crystal & space group & case & functional & remark & interstitial He–vacancy binding energy without zero-point correction (positive = attractive) [eV] & vacancy trapping energy of interstitial helium with zero-point correction (positive when trapping is favorable) [eV] \\
\hline
tetragonal WSi₂ (tungsten silicide) & I4/mmm & He at a vacancy trap on the W sublattice, He coordinated by 10 Si and 4 W & r2SCAN & not checked against measurements & 4.48 & 4.52 \\